Calculated properties

- ZrSi₅N₈ in #82: PET-OMat-S (machine-learned potential) volume per atom 10.7 A^3/atom